First-principles data

We ran r²SCAN on a neutral Sb monovacancy (site 2 of 3) in In2PSb (Pm) (24-atom cell) and found that its mean outward relaxation of the nearest neighbours around the defect is -0.391 Å and its displacement d_max of the most displaced host atom is 0.638 Å.
When Sn2CoCu4S7 (C2) is calculated with r²SCAN (remark: not the ground state; doubtful: the gap is so narrow that the bands may be inverted), the mh* (harmonic average over directions) is 0.180 m₀.
When the (010) facet of K2CsCl3 (Immm) (6.6 Å film) is calculated with HSE06, the ionization energy is 6.86 eV.
When Ti on the Ca site in orthorhombic ZrCaO3 (1 in 8) is calculated with PBEsol+DMFT, the largest persistent d-electron local moment in the paramagnet is 1.905 Bohr magnetons and the max. d-shell μ_inst is 2.025 Bohr magnetons.
When a neutral S monovacancy (site 1 of 3) in Zn2Hg2S3Se (Pm) (32-atom cell) is calculated with HSE06, the mean outward relaxation of the nearest neighbours around the defect is -0.309 Å and the displacement d_max of the most displaced host atom is 0.722 Å.
We ran HISS on a neutral Co monovacancy in ZnCo2Rh9 (P4/mmm) (48-atom cell) and found that its largest atomic spin magnetic moment is 2.559 Bohr magnetons.
We ran r2SCAN+rVV10 on a neutral Ni monovacancy in Ni2Rh3Hf3B (P-62m) (27-atom cell) and found that its D(E) averaged from about 0.4 eV below to about 0.4 eV above EF is 0.440 states/eV per atom.
When SrH2F4 (Fddd) is calculated with SevenNet-l3i5 (machine-learned potential), the heat of formation is -2.67 eV per atom.
When As on the vanadium site in A15 AuV3 (Pm-3n) (1 in 24) is calculated with r²SCAN, the lattice parameter a is 4.850 Å, the mean distance between the dopant and its 14 nearest neighbours is 2.851 Å and the change in cell volume per atom is 0.622 %.
When the (010) facet of WCs2O2F4 (C2/m) (6.1 Å film) is calculated with HSE06, the surface energy σ is 0.17 J/m².
When C on the N site (site 1 of 4) in Al4In3ScN8 (C2) (1 in 16) is calculated with LDA, the total spin magnetic moment of the cell is 1 Bohr magnetons and the largest atomic spin magnetic moment is 0.508 Bohr magnetons.
We ran PET-MAD-S 1.6 (machine-learned potential) on Si5CGe4 (I-4) and found that its incompressibility is 96 GPa.
When the (11-20) facet of ZrHfB4 (P6/mmm) (7.9 Å film) is calculated with HSE06 (remark: doubtful: it includes the strain energy of another functional's geometry), the surface energy σ is 3.86 J/m².
We ran PBEsol on AuCo4Sc (F-43m) and found that its total magnetic moment per atom is 0.92 μ_B/atom.
When a neutral Co monovacancy in Al3Co2 (I4/mmm) (25-atom cell, Al-rich) is calculated with LDA (remark: doubtful: it includes the strain energy of another functional's geometry), the E_form is -0.27 eV.
We ran optB88-vdW on Li substituting for Mo in 2H-MoS2 (P63/mmc) (1 in 8) (remark: doubtful) and found that its total spin magnetic moment of the cell is 1.093 Bohr magnetons.